DFT results

self-standing TiO2(210) film of 4 cationic layers derived from the bulk brookite structure, hkl in the 9.2 × 5.4 × 5.1 Å cell setting, 7 H2O/73 Å² adsorbed on each face by r²SCAN on r²SCAN+rVV10 geometries (remark: not checked against measurements; some molecules are loosely bound and turn easily; sensitive to the arrangement of H) → absolute electrostatic potential energy difference between the vacuum regions on either side of the slab 0.02 eV